hybrid DFT (HSE06) run on monoclinic gallia, pair made of an O interstitial and Zr incorporated on the Ga sublattice, charge 0, spin 1/2, on the Ga site with 6 O at a mean 2.00 Å, about C1 symmetry, nucleus: Ga with 6 O at 1.86 to 2.18 Å, 3.35 Å from the atom with the most spin (remark: this charge is never the stable one; the isotropic part lacks core polarization) finished: Fermi contact term for ⁶⁹Ga = -29.7 MHz, anisotropic part (A∥ − a_iso)/2 of the ⁶⁹Ga hyperfine interaction = 0.91 MHz
PBEsol on HSE06 geometries run on GaN (gallium(III) nitride), Co incorporated on the Ga sublattice, charge +1, spin 5/2, about C3v symmetry, nucleus: Ga with 4 N at 1.94 to 1.99 Å, 3.2 Å from the atom with the most spin, mean of 3 alike (remark: the isotropic part lacks core polarization) finished: Fermi contact term for ⁶⁹Ga = 2.96 MHz, anisotropic part (A∥ − a_iso)/2 of the ⁶⁹Ga hyperfine interaction = 1.85 MHz
r2SCAN on HSE06 geometries run on GaAs (gallium(III) arsenide), pair made of a Ga vacancy and S incorporated on the As sublattice, charge -1, spin 1/2, about Cs symmetry, nucleus: Ga with 4 As at 2.44 to 2.47 Å, 2.44 Å from the atom with the most spin, mean of 2 alike (remark: the isotropic part lacks core polarization; in a test radical the isotropic part was over 25% off the all-electron value) finished: Fermi contact term for ⁶⁹Ga = -25.2 MHz, anisotropic part (A∥ − a_iso)/2 of the ⁶⁹Ga hyperfine interaction = 1.68 MHz